crystal & system & functional & remark & binding energy (positive if bound) relative to 2 separate atoms of interstitial F 5.1 Å into the amorphous InGaZnO4, Fermi level at the VBM of amorphous InGaZnO4 [eV] & binding energy (positive if bound) relative to 2 separate atoms of interstitial F 5.1 Å into the amorphous InGaZnO4, Fermi level at mid-gap of amorphous InGaZnO4 [eV] & binding energy, positive = bound, referenced to 2 separate F interstitial atoms 5.1 Å into the amorphous InGaZnO4, at EF = EC(a-InGaZnO4) [eV] \\
\hline
oxygen vacancy with 2 incorporated fluorine atoms near the interface of amorphous SiO2 on amorphous InGaZnO4 & 2.2 Å into the a-InGaZnO4 from interface 2 & DFT-r2SCAN & one site in one model; the defect moves or rebonds away from this site; an unsure charge correction; a lower structure may be missing; not checked against measurements & 0.28 & 2.34 & 2.34 \\